* Nb2HfC2 [No. 166]: PET-MAD-S 1.6 (machine-learned potential) enthalpy of formation -0.83 eV per atom
* Al2MoTi2 [No. 38]: PET-OMAD-S (machine-learned potential) enthalpy of formation -0.22 eV per atom
* SnTiLi4N4 [No. 12]: r²SCAN+D3(BJ)-ATM enthalpy of formation -0.81 eV per atom
* Pb4Rb3CsI12 [No. 6]: MACE-MPA-0 (machine-learned potential) enthalpy of formation -1.18 eV per atom
* Y3CuN2S2 [No. 115]: r2SCAN meta-GGA enthalpy of formation -1.52 eV per atom
* TiZrPbSe6 [R3]: r²SCAN+rVV10 enthalpy of formation -0.95 eV per atom
* SnCu2LaGe [No. 107]: r2SCAN meta-GGA enthalpy of formation -0.53 eV per atom
* TiVSi [P4/nmm]: DFT (PBEsol) enthalpy of formation -0.73 eV per atom
* Ba2Al3Si [P-6m2]: optPBE-vdW enthalpy of formation -0.37 eV per atom
* La2InCd [P4/mmm]: r2SCAN meta-GGA enthalpy of formation -0.51 eV per atom
* Ga5PSb4 [No. 160]: DFT (PBEsol) enthalpy of formation -0.13 eV per atom
* Na3RbCs2As2 [No. 166]: DFT-LDA enthalpy of formation -0.35 eV per atom